Computed values

M-fergusonite LuNbO4, P substitutional on O (P_{O}) (3-fold site), 1 of 16 replaced by r²SCAN+D3(BJ)-ATM => substitutional energy 7.9 eV
Au2Cu8Si, (100)-oriented slab, thickness t ≈ 13 Å (ordered-cell indices), Li substitution at the outermost Au sites by DFT-HSE06 => electronic DOS in a window of about ±0.2 eV centered on the Fermi energy 0.260 states/eV per atom
KTaN2 (I-42d, no. 122), (110)-oriented surface, film 8.2 angstroms in thickness by DFT-PBEsol => electron affinity χ 2.6 eV
YCu4P2 (P42/mnm, no. 136), (001)-oriented surface, film 7.5 angstroms in thickness by DFT-r2SCAN => WF 3.8 eV
Ti3TaC2 (R-3m, no. 166), B substitutional on C (B_{C}) (next to 6 Ti), 1 of 8 replaced by DFT-r2SCAN => electronic DOS in a window of about ±0.4 eV centered on the Fermi energy 0.648 states/eV per atom
MoAs2 (C2/m, no. 12), Ca substitutional on Mo (Ca_{Mo}), x_Ca = 16.7% by DFT-r2SCAN => cell parameter a 9.268 Å, unit-cell edge length b 3.374 Å, c-axis length 7.836 Å, mean distance between the dopant and its 11 nearest neighbours 2.947 Å, ΔV/V (per-atom volumes) 5.355 %
BaCuAs (I41md, no. 109) by DFT-HSE06 => electron effective mass m* 0.13 m_0
Mg2Ir5B2As (P4/mbm, no. 127), F substitutional on B (F_{B}), 1 of 12 replaced by DFT-r2SCAN (remark: doubtful: a label or description may not fit the structure that was computed) => mean distance between the dopant and its 6 nearest neighbours 2.410 Å
BaGa3Si (I4mm), neutral Si vacancy, 45-atom cell, from the pure elements by r²SCAN+SOC (remark: doubtful: it includes the strain energy of another functional's geometry) => defect formation energy 1.2 eV
cubic Y2O3 (Ia-3, no. 206), Pb substitutional on Y (Pb_{Y}) (site 1 of 2), 1 of 16 replaced by SOGGA => total magnetic moment per cell 0.998 Bohr magnetons, largest atomic spin magnetic moment 0.235 Bohr magnetons
Pb2SnSTe2 (P3m1, no. 156), Br substitutional on Te (Br_{Te}) (next to 6 Pb), 1 of 8 replaced by DFT-HSE06 (remark: doubtful) => total magnetic moment per cell 0.500 Bohr magnetons, largest atomic spin magnetic moment 0.024 Bohr magnetons
Ru4Al3B2 (P4/mmm), neutral Al vacancy (next to 4 Al, 2 B and 8 Ru), 36-atom cell by r²SCAN+D3(BJ)-ATM => electronic DOS in a window of about ±0.4 eV centered on the Fermi energy 0.373 states/eV per atom